Computed values

r²SCAN run on tetragonal Al4C2SeS in I-4, No. 82, (102) face, top layer Al, then Al2C2SeS, from the bulk band edges finished: electron affinity = 4.00 eV
r²SCAN run on BaGa4 in I4/mmm, (001) surface, ending in half a plane of Ba over Ga finished: work function = 2.15 eV
HSE run on WS2, Au migration by the interstitial mechanism, bulk 2H, charge +1 (remark: r2SCAN's barrier changed by -0.10 eV from the smaller supercell to the larger, so it may not be converged in the cell's size; this method missed its lab check) finished: migration barrier (within the (0 0 1) plane) = 0.27 eV
r2SCAN+rVV10 with HSE06 band edges run on Cd2TeSe in I-42d, interstitial Se, in the growth that favours it most (remark: further charges may be stable) finished: formation energy with Fermi level in mid gap = 1.75 eV
r2SCAN+U run on monoclinic lithium cerium tetraphosphate in C2/c, No. 15, (20-1) face, top layer O, then O and P finished: outer atoms move out from slab middle (O) = -0.12 Å
r2SCAN+U+rVV10 run on Mn2Cl3F in C2/m finished: calculated least direct gap = 4.13 eV
r2SCAN+rVV10 run on orthorhombic hafnium triselenide in Cmcm, No. 63, (110) face, top layer Se, then Se and Hf, from the bulk band edges finished: ionization potential = 5.13 eV
HSE run on cubic Au3Y3Sb4 in I-43d, No. 220, (100) face, top layer YAu, then 2 Sb, from the bulk band edges finished: ionization potential = 5.07 eV
r2SCAN+rVV10 run on AgCr2Te4 in Fd-3m, (110) surface, ending in Te over Cr finished: work function = 5.51 eV
r2SCAN+rVV10 run on monoclinic C4H7LiO2 in P2_1/c, No. 14 finished: calculated layer band gap = 5.68 eV
r²SCAN run on tetragonal Ir2CuO6 in P4_2/mnm, No. 136, (100) face, top layer 2 O (out of 3 O), then O (out of 3 O) and CuIr2 finished: surface energy = 1.86 J/m²
HSE run on triclinic Mo2RuS4 in P-1, No. 2, (010) face, top layer S, then MoS, from the bulk band edges finished: ionization potential = 5.43 eV
r2SCAN+rVV10 with HSE06 band edges run on orthorhombic ScCuSb2S5 in Cmc2_1, No. 36, zirconium at the scandium position finished: transition level above valence band (+1/0) = 1.56 eV, transition level below conduction band (+1/0) = 0.02 eV
r2SCAN+rVV10 run on rhombohedral Ti2Te3 in R-3, No. 148, (10-10) face, top layer Ti2Te3, then Ti2Te3 finished: work function = 4.75 eV
r²SCAN run on Sr2ZrTiO6 in I4/m, (110) surface, ending in O over ZrTiO2, from the bulk band edges finished: electron affinity = 3.10 eV
r2SCAN with HSE06 band edges run on BaSiO3 in R-3m, O vacancy, site 18h at 0.14 0.86 0.56 (remark: further charges may be stable) finished: emission width at 300 K (hole capture at charge +1) = 0.85 eV
r2SCAN+U run on ilmenite NiTiO3 in R-3, (01-12) surface, ending in O over O and NiTi finished: outer atoms move out from slab middle (O) = -0.04 Å
r²SCAN run on MgCu2-type terbium dialuminide, (100) face, top layer Tb, then 2 Al finished: work function = 2.96 eV
HSE run on Rb3AsO4 in Pnma, (011) surface, ending in Rb over RbO, from the bulk band edges finished: ionization potential = 5.34 eV
r2SCAN+U run on triclinic V4MgO10 in P-1, No. 2, (01-1) face, top layer VO, then O finished: surface energy = 0.68 J/m²
HSE run on triclinic MoNdBa2O6 in P-1, No. 2, (1-11) face, top layer O, then O and O, from the bulk band edges (remark: 4f levels left out) finished: ionization potential = 4.11 eV
r²SCAN run on orthorhombic nickel bismuthide in Cmcm, No. 63, dilute Sn solute (remark: it replaces Bi) finished: heat of solution at saturation = 0.17 eV, change of volume = -4.5 Å³ per solute atom
r2SCAN+rVV10 with HSE06 band edges run on monoclinic silver tetrachloroaurate in C2/c, No. 15, lithium at the silver position finished: zero phonon line (electron capture at charge +1) = 1.55 eV, relaxation energy (electron capture at charge +1) = 0.40 eV, mean phonon energy (electron capture at charge +1) = 21 meV, lower bound on the Huang Rhys factor (electron capture at charge +1) = 18.8, classical barrier to nonradiative capture (electron capture at charge +1) = 0.83 eV, emission peak if radiative (electron capture at charge +1) = 1.15 eV
r2SCAN with HSE06 band edges run on tetragonal AlPd2Ti2Sb in I-42d, No. 122, vacant antimony site finished: unpaired electrons (charge +1) = 0.00, unpaired electrons (charge 0) = 1, unpaired electrons (charge -1) = 2, unpaired electrons (charge -2) = 3